{"formula": "Ir3Fe3Ni", "sg": "Cmcm, no. 63", "xc": "r²SCAN", "remark": "not the ground state", "density of states within about 0.4 eV of the Fermi level [states/eV per atom]": 0.926, "spin polarisation near the Fermi level [%]": -24.58, "largest spin moment on one atom [μB]": 3.100}
{"formula": "TiNi2Si3", "sg": "I4/mmm", "case": "(101) surface, 7.3 Å film", "xc": "optPBE-vdW", "remark": "doubtful: it includes the strain energy of another functional's geometry", "surface energy [J/m2]": 1.86}
{"formula": "In3Bi3S8", "sg": "R-3m", "xc": "TM", "density of states within about 0.4 eV of the Fermi level [states/eV per atom]": 0.240}
{"formula": "PtTe2", "sg": "C2/m, no. 12", "case": "two-dimensional structure, 1 layer", "xc": "r2SCAN+D3(BJ)", "cleavage energy [J/m2]": 0.42}
{"formula": "MnCoPd3Ni3", "sg": "P4mm, no. 99", "case": "zinc incorporated on the nickel sublattice (ZnNi) (next to 2 Co, 2 Mn, 6 Ni and 2 Pd), 1 in 12", "xc": "LDA", "remark": "doubtful: it includes the strain energy of another functional's geometry", "substitution energy [eV]": -0.50}
{"formula": "HfRuGe", "sg": "Cc", "case": "As substituting for Ge (next to 3 Hf and 6 Ru), 1 in 12", "xc": "HSE06", "density of states within about 0.4 eV of the Fermi level [states/eV per atom]": 0.227}
{"formula": "Mg2Ni3As", "sg": "R-3m, no. 166", "case": "neutral arsenic-on-nickel antisite defect (AsNi), 24-atom cell, from the pure elements", "xc": "AM05", "remark": "doubtful: it includes the strain energy of another functional's geometry", "formation energy [eV]": 1.03}
{"formula": "BaAgBiTe3", "sg": "P21/m", "case": "(010) surface, 9.0 Å film", "xc": "HSE06", "surface energy [J/m2]": 0.33}
{"formula": "(110)-oriented Ni2PtF8 surface", "sg": "C2/m, no. 12", "case": "10.8 Å film", "xc": "PBEsol", "remark": "not the ground state", "electron affinity [eV]": 5.99}
{"formula": "Sn2SiSe2S2", "sg": "Cm, no. 8", "xc": "r²SCAN", "theoretical band gap [eV]": 0.90}
{"formula": "Sr2Mg5In3", "sg": "P-4m2, no. 115", "case": "neutral indium-on-strontium antisite defect (InSr), 30-atom cell, from the pure elements", "xc": "PET-MAD-S 1.6 (machine-learned potential)", "formation energy [eV]": 1.49}
{"formula": "(001)-oriented Fe2Pt surface", "sg": "I4_1/amd, no. 141", "case": "22.6 Å film", "xc": "EV93", "density of states within about 0.2 eV of the Fermi level [states/eV per atom]": 0.823, "spin polarisation near the Fermi level [%]": -67.73, "largest spin moment on one atom [μB]": 2.991}